{"formula": "monoclinic hafnium oxide", "sg": "#14", "case": "Ti_Hf-F_i, charge -1, atom: F with 3 Hf at 2.18 to 2.35 Å and 6 O at 2.26 to 2.59 Å, part of the defect", "xc": "HSE06 ΔSCF on r2SCAN geometries", "remark": "such values missed their lab check, which had only other elements", "core-level F 1s binding-energy shift (relative to F on O's site at charge +1) [eV]": -2.10}